Calculated properties

formula; space group; case; functional; remark; result
chalcopyrite CuGaS2; I-42d; Te substituting for Cu, 1 in 8; r2SCAN; -; substitution energy 3.5 eV
orthorhombic Ca2CuNiSi4; No. 44; -; r2SCAN; -; formation energy -0.4 eV per atom
ilmenite-type ZnSiO3; -; (11-20)-oriented surface, d_slab = 9.5 Å; r2SCAN; -; theoretical band gap 3.6 eV
MnPd4; I4/m; (110) surface, 8.6 Å film; PBEsol; not the ground state; work function 4.9 eV
orthorhombic La2Co3RuGe4; No. 21; Al_Co defect (site 2 of 3), 1-in-9 replacement; r2SCAN; -; "lattice constant a 5.899 Å; lattice constant b 5.888 Å; lattice constant c 10.26 Å; mean distance from the doped site to its 4 nearest neighbours 2.503 Å; change in volume per atom 1.149 %"
Ac2S2Te; P-3m1; (11-20) surface, 7.3 Å film; PBEsol; -; surface energy 0.7 J/m²
rhombohedral Ca2ZrPbO6; No. 146; Se_O defect (site 1 of 2), 1-in-24 replacement; HSE06; -; substitution energy 4.5 eV
monoclinic Mo2AsP2; No. 8; -; HSE06; -; density of states within about 0.4 eV of the Fermi level 0.186 states/eV per atom
monoclinic Zr2NbVO8F2; No. 8; -; HSE06; doubtful: the cell and its end members may not have kept one structure; energy of mixing from ZrVO4F and ZrNbO4F in the C2/m structure 29.76 meV/atom
cubic ZrCoZnIn; No. 216; -; SOGGA; -; density of states within about 0.4 eV of the Fermi level 0.520 states/eV per atom
rhombohedral Co4PtNi3; No. 160; -; MACE-MPA-0 (machine-learned potential); -; "shear modulus (Hill average) 95.32 GPa; Young's modulus (Hill average) 247.0 GPa; elastic constant C11 371.4 GPa; elastic constant C12 146.6 GPa; elastic constant C13 108.2 GPa; elastic constant C33 350.3 GPa"
stannite Cu2ZnSnSe4; -; vanadium replacing Cu, 1-in-8 replacement; r²SCAN+D3(BJ)-ATM; doubtful: the moment doesn't fit the electron count, so bands are partly filled on this k-mesh; "net spin moment of the cell 2.886 μB; largest spin moment on one atom 2.341 μB"
tetragonal NiAl4; No. 139; -; HSE06; -; density of states within about 0.2 eV of the Fermi level 0.283 states/eV per atom
NiPtS2; I4122; -; r2SCAN; -; theoretical band gap 0.0 eV
tetragonal Fe2CoAl4; No. 139; neutral V_Co defect, 28-site supercell, all Δμ = 0 relative to the elemental phases; r2SCAN; -; formation energy 1.1 eV
orthorhombic BiSbSe3; No. 31; -; PET-OMat-S+D3(BJ) (machine-learned potential); -; bulk modulus 33 GPa